DFT results

Compound; Symmetry; System; Method; Effective mass of electrons [m_0]
ordered GaP0.4As0.6; Cm, monoclinic; under uniaxial strain of +1.5% in the [100] direction; PBEsol; 0.05
BaPb2Sn3O9; P4/mmm, tetragonal; under uniaxial strain of +1.5% in the [110] direction; PBEsol; 0.22